orthorhombic Re2YSiC (Cmcm, orthorhombic), sheared by +4.5% between the [001] and [010] axes
functional: GGA-PBEsol
density of states within about 0.2 eV of the Fermi level: 0.413 states/eV per atom
energy relative to the unstrained cell: 7.495 meV/atom
shear stress: 3.633 GPa

MoVS4 (P-6m2), at 1.5 GPa
functional: vdW-DF-cx
density of states within about 0.2 eV of the Fermi level: 0.347 states/eV per atom
spin polarisation near the Fermi level: -34.64 %
largest spin moment on one atom: 0.714 μB

rhombohedral Nb2Ta2HfC5 (R-3m, rhombohedral)
functional: GGA-PBE
density of states within about 0.2 eV of the Fermi level: 0.276 states/eV per atom

trigonal NiPt4Ge5 (P3m1, trigonal)
functional: GGA-PBEsol
density of states within about 0.2 eV of the Fermi level: 0.453 states/eV per atom

hexagonal MoTaS4 (P-6m2, hexagonal)
functional: revPBE
density of states within about 0.2 eV of the Fermi level: 0.386 states/eV per atom

L12 Ni3Ge, in the Ni3Si lattice
functional: DFT-LDA
remark: doubtful
density of states within about 0.2 eV of the Fermi level: 0.436 states/eV per atom

rhombohedral NiCoSi4 (R-3m, rhombohedral)
functional: r²SCAN+rVV10
density of states within about 0.2 eV of the Fermi level: 0.162 states/eV per atom

trigonal Al2Zn (P-3m1, trigonal)
functional: GGA-PBEsol
density of states within about 0.2 eV of the Fermi level: 0.345 states/eV per atom
mean Fermi velocity: 12.85 10⁵ m/s

monoclinic Sn4AuCo (C2/m, monoclinic)
functional: LDA (VWN)
density of states within about 0.2 eV of the Fermi level: 0.644 states/eV per atom
spin polarisation near the Fermi level: -6.98 %
largest spin moment on one atom: 0.435 μB

orthorhombic Al3Cu2Ni (Fmm2, orthorhombic), in the IrCu2Al3 lattice
functional: r2SCAN meta-GGA
density of states within about 0.2 eV of the Fermi level: 0.406 states/eV per atom

orthorhombic TaZrGe2 (Pmm2, orthorhombic), in the TiTaGe2 lattice
functional: GGA-PBEsol
density of states within about 0.2 eV of the Fermi level: 0.453 states/eV per atom
mean Fermi velocity: 5.827 10⁵ m/s

trigonal MoWN2 (P-3m1, trigonal), uniaxial strain ∥ [0001]: +1%
functional: rSCAN
density of states within about 0.2 eV of the Fermi level: 0.430 states/eV per atom
mean Fermi velocity: 7.529 10⁵ m/s

AuGa3 (Amm2), +1.5% shear strain between [010] and [100]
functional: GGA-PBEsol
density of states within about 0.2 eV of the Fermi level: 0.355 states/eV per atom
mean Fermi velocity: 10.47 10⁵ m/s
energy relative to the unstrained cell: 0.280 meV/atom
shear stress: 0.334 GPa

SnZnSe2 (P4/mmm), on the lattice of SnZnTe2
functional: DFT-LDA
density of states within about 0.2 eV of the Fermi level: 0.531 states/eV per atom
mean Fermi velocity: 5.115 10⁵ m/s

tetragonal PdCo3Fe4 (P4/mmm, tetragonal)
functional: GGA-PBE
density of states within about 0.2 eV of the Fermi level: 0.969 states/eV per atom
spin polarisation near the Fermi level: -70.14 %
largest spin moment on one atom: 2.839 μB

SnGeTe4 (P-3m1)
functional: rVV10
remark: doubtful
density of states within about 0.2 eV of the Fermi level: 0.774 states/eV per atom

A7 Sb, under uniaxial strain of -2.25% in the [1-100] direction, other dimensions fixed
functional: WC
remark: doubtful
density of states within about 0.2 eV of the Fermi level: 0.096 states/eV per atom

beta-CuPd
functional: GGA-PBEsol
remark: doubtful
density of states within about 0.2 eV of the Fermi level: 0.688 states/eV per atom

monoclinic Mo3TiN4 (P2/m, monoclinic)
functional: WC
density of states within about 0.2 eV of the Fermi level: 0.413 states/eV per atom

cubic In2O (Pn-3m, cubic)
functional: r2SCAN meta-GGA
density of states within about 0.2 eV of the Fermi level: 0.442 states/eV per atom

Be (P63/mmc), at 12 GPa
functional: GGA-PBEsol
density of states within about 0.2 eV of the Fermi level: 0.055 states/eV per atom
Drude plasma energy (mean over directions): 5.870 eV
Drude plasma energy (in the basal plane): 6.288 eV
Drude plasma energy (along c): 4.926 eV
resistivity times mean free path, ρλ (mean over directions): 18.36 10⁻¹⁶ Ω m²
resistivity times mean free path, ρλ (in the basal plane): 16.33 10⁻¹⁶ Ω m²

trigonal Cd3STe2 (P-3m1, trigonal)
functional: r²SCAN+D3(BJ)
density of states within about 0.2 eV of the Fermi level: 0.205 states/eV per atom

WNbS2Se2, freestanding sheet, biaxial strain ε_∥ = +0.75%
functional: GFN1-xTB (tight binding)
density of states within about 0.2 eV of the Fermi level: 0.771 states/eV per atom
energy relative to the unstrained cell: 1.174 meV/atom
mean in-plane stress, positive in tension: 0.676 N/m

tetragonal SnRuSr2O6 (P4/mmm, tetragonal), P = 8 GPa
functional: r2SCAN meta-GGA
remark: not the ground state
density of states within about 0.2 eV of the Fermi level: 0.178 states/eV per atom

trigonal GeSi3C3Sn (P3m1, trigonal), P = 6 GPa
functional: DFT-LDA
density of states within about 0.2 eV of the Fermi level: 0.172 states/eV per atom

TiTa2Si6 (C222), -3% uniaxial strain along [010]
functional: r2SCAN meta-GGA
density of states within about 0.2 eV of the Fermi level: 0.216 states/eV per atom
energy relative to the unstrained cell: 15.97 meV/atom
uniaxial stress, positive in tension: -12.33 GPa

MoWTe4, freestanding sheet
functional: GGA-PBEsol
density of states within about 0.2 eV of the Fermi level: 0.194 states/eV per atom

orthorhombic Nb2TaCaO6 (Amm2, orthorhombic), (100) plane strained biaxially by -1.5%
functional: GGA-PBE
density of states within about 0.2 eV of the Fermi level: 0.351 states/eV per atom

orthorhombic TiMoTa2Si4 (Pmm2, orthorhombic)
functional: optB88-vdW
density of states within about 0.2 eV of the Fermi level: 0.444 states/eV per atom

face-centered cubic Ag, uniaxial strain ∥ [001]: +2%
functional: revPBE+D3(BJ)
density of states within about 0.2 eV of the Fermi level: 0.257 states/eV per atom
mean Fermi velocity: 14.47 10⁵ m/s
energy relative to the unstrained cell: 0.521 meV/atom
uniaxial stress, positive in tension: 1.205 GPa

trigonal NbTaC2 (P3m1, trigonal), in the TaNbN2 lattice
functional: DFT-LDA
density of states within about 0.2 eV of the Fermi level: 0.627 states/eV per atom

rock-salt ScP (Fm-3m)
functional: GGA-PBE
density of states within about 0.2 eV of the Fermi level: 0.129 states/eV per atom
Drude plasma energy (mean over directions): 3.190 eV
resistivity times mean free path, ρλ (mean over directions): 36.16 10⁻¹⁶ Ω m²